HSE06-D3(BJ)//r2SCAN+rVV10 predicts that the reaction O-H* + MoCl5 → O-MoCl4* + HCl at a full inhibitor layer of 3-hexyne (bound by hexyne + H* → C6H11*; 2.7 per nm²), less one molecule per cell, on amorphous MoO3 with 4.1 OH per nm² (a model of molybdenum's native oxide) (1.46 nm² cell) (remark: not checked against measurements; one patch of a glass that a learned potential made) has a reaction energy (from the separated reactants to the separated products) of -0.34 eV.